Simulation summary

## Mo1 S10 Ta2 W2, 2D sheet
vdW-DF-cx results
remark: doubtful: it includes the strain energy of another functional's geometry
formation energy: -1.00 eV per atom

## Ge1 S6 Si1 Sn1 in No. 3
SevenNet-0 (machine-learned potential) results
formation energy: -0.22 eV per atom

## Mo2 Ta1 in No. 164
r2SCAN results
formation energy: -0.11 eV per atom

## kosmochlor (NaCrSi₂O₆)
PBE+U results
formation energy: -2.90 eV per atom

## Cu1 Pt1 Ti1 W1 in No. 99
LAK results
remark: doubtful: it includes the strain energy of another functional's geometry
formation energy: -0.15 eV per atom

## Hg2 S3 Se1 Zn2 in No. 156
LDA results
remark: doubtful: it includes the strain energy of another functional's geometry
formation energy: -0.48 eV per atom

## Cd3 S2 Se2 Zn1 in No. 156
RPBE results
formation energy: -0.68 eV per atom

## Al2 Co1 in No. 70
PW91 results
remark: doubtful: it includes the strain energy of another functional's geometry
formation energy: -0.46 eV per atom

## Fe1 S3 Y1 in No. 221
PBE results
formation energy: -0.77 eV per atom

## CsKNO8I in I-4m2
LDA results
formation energy: -0.53 eV per atom

## CaZnAsI in Pmm2
PBEsol results
formation energy: -0.72 eV per atom

## Al2 As1 P1 in No. 160
PBE+D3(BJ) results
remark: doubtful: it includes the strain energy of another functional's geometry
formation energy: -0.49 eV per atom

## Al1 N2 Sc1 in No. 123
PBE results
formation energy: -1.39 eV per atom

## S4 Sn1 Zr1 in No. 12
SCAN results
remark: doubtful: it includes the strain energy of another functional's geometry
formation energy: -1.06 eV per atom

## Ag2 In1 in No. 194
PW91 results
remark: doubtful: it includes the strain energy of another functional's geometry
formation energy: 0.03 eV per atom

## C2Si5 in R3m
PET-OMAD-S (machine-learned potential) results
formation energy: 0.58 eV per atom